Calculations on hexagonal La5Ag3 (P6_3/mcm) with DFT (r2SCAN) yield an unscreened free-carrier plasma energy ħω_p of 2.20 eV, a minimum principal-axis bare plasma energy ħω_p,min of 1.68 eV, a lowest plasmon energy of 10.48 eV, a plasmonic quality factor −ε1/ε2 at 633 nm of 0.76, a solar-weighted absorptance of an optically thick sample of 33 % and a light transmittance τv of a 10 nm layer of 33 %. With DFT (r2SCAN), we obtain for LaIr3Si2 (Imma) an unscreened free-carrier plasma energy ħω_p of 3.38 eV, a minimum principal-axis bare plasma energy ħω_p,min of 2.44 eV, a lowest plasmon energy of 16.56 eV, a solar-weighted absorptance of an optically thick sample of 48 %, a light transmittance τv of a 10 nm layer of 23 % and a width of the energy range where the principal components of Re ε differ in sign of 0.21 eV. Calculations on orthorhombic Ag6Au5Ga (Immm) with DFT (r2SCAN) yield an unscreened free-carrier plasma energy ħω_p of 7.62 eV, a minimum principal-axis bare plasma energy ħω_p,min of 6.94 eV, a plasmonic quality factor −ε1/ε2 at 633 nm of 2.5, a solar-weighted absorptance of an optically thick sample of 17 %, a light transmittance τv of a 10 nm layer of 42 % and a width of the energy range where the principal components of Re ε differ in sign of 0.00 eV. Calculations on rhombohedral Ti3PtC (R-3c) with DFT (r2SCAN) yield an unscreened free-carrier plasma energy ħω_p of 2.67 eV, a minimum principal-axis bare plasma energy ħω_p,min of 2.38 eV, a lowest plasmon energy of 11.34 eV, a solar-weighted absorptance of an optically thick sample of 49 %, a light transmittance τv of a 10 nm layer of 26 % and a width of the energy range where the principal components of Re ε differ in sign of 0.00 eV. Calculations on tetragonal BaPt3In4 (P4/mmm) with DFT (r2SCAN) yield an unscreened free-carrier plasma energy ħω_p of 5.15 eV, a minimum principal-axis bare plasma energy ħω_p,min of 4.49 eV, a lowest plasmon energy of 11.57 eV, a plasmonic quality factor −ε1/ε2 at 633 nm of 0.70, a solar-weighted absorptance of an optically thick sample of 33 % and a light transmittance τv of a 10 nm layer of 39 %. Calculations on trigonal Ta2CTe2 (P-3m1) with r²SCAN+rVV10 yield an unscreened free-carrier plasma energy ħω_p of 2.64 eV, a minimum principal-axis bare plasma energy ħω_p,min of 1.02 eV, a lowest plasmon energy of 20.26 eV, a solar-weighted absorptance of an optically thick sample of 52 %, a light transmittance τv of a 10 nm layer of 39 % and a width of the energy range where the principal components of Re ε differ in sign of 0.00 eV. Calculations on TiFe5 (Cmmm) with DFT (r2SCAN) yield an unscreened free-carrier plasma energy ħω_p of 4.64 eV, a minimum principal-axis bare plasma energy ħω_p,min of 4.09 eV, a lowest plasmon energy of 9.33 eV, a solar-weighted absorptance of an optically thick sample of 41 %, a light transmittance τv of a 10 nm layer of 19 % and a width of the energy range where the principal components of Re ε differ in sign of 0.00 eV. Calculations on cubic Y4Pd12Al (Im-3m) with DFT (r2SCAN) yield an unscreened free-carrier plasma energy ħω_p of 3.27 eV, a lowest plasmon energy of 10.06 eV, a solar-weighted absorptance of an optically thick sample of 44 %, a light transmittance τv of a 10 nm layer of 17 % and a mean ε2 over 800–2500 nm (interband only, no Drude term) of 25.